AM05 run on 4H-germanium carbide, neutral Ge antisite on the C site (Ge_C) (site 1 of 2), in the carbon-rich limit, using a cell of 32 atoms (remark: doubtful: it includes the strain energy of another functional's geometry) finished: defect formation energy = 2.4 eV
DFT-r2SCAN run on CaRu₂SO₅ (space group Cm, #8) (remark: doubtful: it includes the strain energy of another functional's geometry) finished: energy of mixing from CaRu2O6 and CaRu2S6 in the P-31m structure = 66.1 meV/atom
DFT-r2SCAN run on stannite-type CuZn₂InS₄(100) slab, slab thickness = 13.6 Å finished: mean distance to the nearest neighbour = 2.324 Å, distance between the film's outermost nuclei = 13.40 Å, shortest distance between two atoms = 2.157 Å
DFT-r2SCAN run on Cu2InSe2S (space group Cc), (010) surface, 5.9 Å film finished: mean distance to the nearest neighbour = 2.306 Å, distance between the film's outermost nuclei = 4.371 Å, shortest distance between two atoms = 2.222 Å
DFT-PBEsol run on CaPt₂Au₄ (space group I4/mmm, #139) finished: density of states within about 0.4 eV of the Fermi level = 0.431 states/eV per atom, shear modulus (Hill average) = 43.18 GPa, Young's modulus (Hill average) = 118.6 GPa, elastic constant C11 = 199.4 GPa, elastic constant C12 = 153.3 GPa, elastic constant C13 = 110.9 GPa
DFT-HSE06 run on rubidium hexafluorobismuthate (space group R-3, #148), neutral O interstitial defect (Oᵢ), 24-site supercell finished: largest shift of a host atom = 0.825 Å
DFT-r2SCAN run on TiTa₅C₃ (space group R3, #146), substitutional Nb on the Ta site (Nb_Ta) (site 2 of 3), 1 out of 20 finished: lattice constant a = 5.369 Å, lattice constant c = 14.81 Å, mean distance from the doped site to its 3 nearest neighbours = 2.195 Å, change in volume per atom = 0.095 %
DFT-r2SCAN run on Ti₃AlIr₄Co₁₆ (space group P-43m, #215) (remark: doubtful) finished: volume = 12 Å³/atom
SCAN run on HfTi4MoSi4 (space group P4/m) finished: density of states within about 0.4 eV of the Fermi level = 0.487 states/eV per atom
DFT-PBEsol run on CaCo₂Si₂, slab model of the (100) surface, around 10 angstroms thick, outermost cobalt swapped out for nickel finished: mean distance to the nearest neighbour = 2.372 Å, height between the outermost atoms = 7.896 Å, distance from a replaced site to the nearest atom of the rest of the film = 2.205 Å
MS-B86bl run on thenardite-type cadmium orthosilicate(001) slab, slab thickness = 5.9 Å finished: ionization energy = 6.5 eV
DFT (LDA) run on V₂HfTa₂C₅ (space group R3m, #160), substitutional B on the C site (B_C) (next to 3 Hf and 3 Ta), 1 out of 20 finished: density of states within about 0.4 eV of the Fermi level = 0.368 states/eV per atom
MACE-MPA-0 (machine-learned potential) run on RhCu4Zn5 (space group P4/mmm) finished: elastic constant C44 = 80.32 GPa, Poisson's ratio (Hill average) = 0.341
DFT (LDA) run on TaPtSe₅ (space group Cmcm, #63) finished: density of states within about 0.4 eV of the Fermi level = 0.290 states/eV per atom
DD-RSH-CAM run on Na₄CdAs₂ (space group R-3m, #166) finished: calculated widest gap near the Fermi level = 1.462 eV, calculated gap between filled and empty levels = 1.462 eV
DFT-HSE06 run on Ti2NbZn3 (space group P4/mmm), Ta substituting for Ti, 1 in 8 finished: substitution energy = 0.3 eV
DFT-r2SCAN run on CaLa4Se5 (space group I4/m) finished: lattice constant a = 9.605 Å, lattice constant c = 6.076 Å
DFT-r2SCAN run on SnGe₂ (space group C2/m, #12) finished: lattice constant a = 13.97 Å, lattice constant b = 4.224 Å, lattice constant c = 5.994 Å, density = 5.474 g/cm³, mean distance to the nearest neighbour = 2.521 Å, β of the conventional cell = 115.2 °
DFT-r2SCAN run on CdC₄N₂H₄Cl₂(100) slab (space group C2/m, #12), slab thickness = 11.5 Å finished: surface energy = 0.1 J/m2
DFT-r2SCAN run on ZnAl₂SnO₆ (space group R3, #146) finished: lattice constant a = 5.023 Å, lattice constant c = 13.37 Å
DFT-PBEsol run on PdSnS(010) slab (space group Pca2₁, #29), slab thickness = 18.3 Å finished: mean distance to the nearest neighbour = 2.449 Å, distance between the film's outermost nuclei = 16.13 Å, shortest distance between two atoms = 2.334 Å
DFT-r2SCAN run on NaNiO2 (space group Pmmn), (100) surface, 8.4 Å film finished: net moment = 0.4 μB/atom
DFT-PBEsol run on Ta2CoAl3 (space group R-3m) finished: density of states within about 0.4 eV of the Fermi level = 0.751 states/eV per atom
DFT-r2SCAN run on Hf3Zr2C2N3 (space group C2/m) finished: density of states within about 0.4 eV of the Fermi level = 0.215 states/eV per atom
DFT-r2SCAN run on Mg₃Ir₂ZnSi₂ (space group P3m1, #156), neutral Ir vacancy (V_Ir) (site 2 of 2), 32-atom cell, μi = μi(pure element) (remark: doubtful) finished: defect formation energy = 3.8 eV
DFT-PBEsol run on Ta₈Sn (space group I4/mmm, #139) (remark: without LO-TO splitting) finished: top optical phonon = 178 cm-1
N12 run on PdAgS₄(010) slab (space group P2/c, #13), slab thickness = 11.6 Å (remark: doubtful: it includes the strain energy of another functional's geometry) finished: surface energy = 0.1 J/m2
DFT-PBEsol run on HfTa₂WC₄ (space group R3m, #160) finished: energy of formation = -0.6 eV/atom
DFT-HSE06 run on ferroelectric lithium metatantalate (space group R3c, #161), substitutional vanadium on the Ta site, 1 out of 14 finished: lattice constant a = 5.128 Å, lattice constant c = 13.76 Å, mean distance from the doped site to its 6 nearest neighbours = 1.916 Å, change in volume per atom = -0.593 %
DFT-r2SCAN run on CsBeBr₃(010) slab (space group Cmc2₁, #36), slab thickness = 14.2 Å finished: surface energy = 0.1 J/m2
DFT-HSE06 run on BaSrZrS₂Te₂ (space group Cmcm, #63) finished: calculated band gap = 0.6 eV
DFT-PBEsol run on CaMgCu (space group Pbcm, #57), neutral native Ca interstitial (Caᵢ), 24-atom cell, μi = μi(pure element) finished: defect formation energy = 2.4 eV